Simulation summary

According to rev-vdW-DF2, the elementary step CCHCHC(C)C* + * → CCHCHCC* + C* on Ru(10-15) has a C–C separation in the transition state of the bond undergoing scission of 2.00 Å, a ν$_{imag}$ of the transition state (magnitude, slab frozen) of 440 cm-1, a q$_{Bader}$(ads) at the TS of -1.76 e and a ZPE correction to E$_a$,fwd of -0.06 eV.

According to rev-vdW-DF2, the elementary step CCHCHC(C)C* + * → CCHCHCC* + C* on Ir(211) has a C–C separation in the transition state of the bond undergoing scission of 2.27 Å, a ν$_{imag}$ of the transition state (magnitude, slab frozen) of 247 cm-1, a q$_{Bader}$(ads) at the TS of -0.91 e and a ZPE correction to E$_a$,fwd of -0.06 eV.

According to rev-vdW-DF2, the reaction star-C4* → CCC* + C* on Mo(110) (star-C4: three bare carbon atoms around a fourth) has a C–C separation in the transition state of the bond undergoing scission of 1.91 Å, a ν$_{imag}$ of the transition state (magnitude, slab frozen) of 406 cm-1, a q$_{Bader}$(ads) at the TS of -2.61 e and a ZPE correction to E$_a$,fwd of -0.04 eV.

According to rev-vdW-DF2, the elementary step CH$_2$C(O)CHC(CH)O* + * → CH$_2$C(O)CHCO* + CH* on Rh(111) has a C–C separation in the transition state of the bond undergoing scission of 1.82 Å, a ν$_{imag}$ of the transition state (magnitude, slab frozen) of 449 cm-1, a q$_{Bader}$(ads) at the TS of -0.80 e and a ZPE correction to E$_a$,fwd of -0.08 eV.